Calculated properties

When FeSb2Se4 (space group C2/m) is calculated with r2SCAN+rVV10, the ρ is 5.76 g/cm³, the ΔE vs. competing phases is 39 meV per atom and the energy of cohesion is 3.32 eV atom⁻¹. We ran DFT-PBEsol on CuNb3O8 (space group P21/c) and found that its ρ is 5.71 g/cm³ and its ΔE vs. competing phases is 25 meV per atom. When MnCo5Al6 (space group P4/mmm) is calculated with DFT-r2SCAN, the ρ is 6.06 g/cm³, the ΔE vs. competing phases is 9 meV per atom, the energy of cohesion is 4.53 eV atom⁻¹ and the density of states at the Fermi level is 0.30 per eV per atom. We ran DFT-PBEsol on η2-CuAl and found that its ρ is 5.52 g/cm³, its ΔE vs. competing phases is -16 meV per atom and its density of states at the Fermi level is 0.20 per eV per atom. Experiment gives it a density of 5.31 g/cm³ (η). When FeSe2 (space group P1) is calculated with DFT-r2SCAN, the ρ is 5.00 g/cm³, the energy of cohesion is 3.39 eV atom⁻¹ and the density of states at the Fermi level is 0.317 per eV per atom. Measurements on FeSe2 (Pnnm) find a density of 7.134 g/cm³ (300 K). We ran r2SCAN+rVV10 on ZnAlSiSb3 (space group Cm) and found that its ρ is 4.82 g/cm³, its ΔE vs. competing phases is 49 meV per atom and its energy of cohesion is 3.16 eV atom⁻¹. We ran DFT-r2SCAN on TiTa2AlC2 (space group P63/mmc) and found that its ρ is 9.88 g/cm³, its ΔE vs. competing phases is -12 meV per atom, its energy of cohesion is 7.34 eV atom⁻¹ and its density of states at the Fermi level is 0.23 per eV per atom. We ran DFT-r2SCAN on Heusler Ni2NbAl and found that its ρ is 7.49 g/cm³, its ΔE vs. competing phases is 19 meV per atom, its energy of cohesion is 5.28 eV atom⁻¹ and its density of states at the Fermi level is 0.54 per eV per atom.